First-principles data

Within HSE, copper substituting for silicon (Cu_Si) in 4H-carborundum (4H polytype, charge 0, spin 3/2, on the hexagonal site of Si, about C3v symmetry, nucleus: C with 3 Si at 1.86 to 1.87 Å and 1 Cu at 2.01 Å, 2.01 Å from the atom with the most spin, mean of 3 alike) is found to have an isotropic ¹³C hyperfine coupling a of 20.3 MHz, an axial ¹³C hyperfine coupling b (A∥ = a + 2b) of 11.9 MHz, a net spin on the atom (in its Voronoi cell) of 0.413 electrons, a net s spin on the atom (in its PAW sphere) of 0.016 electrons and a net p spin on the atom (in its PAW sphere) of 0.223 electrons.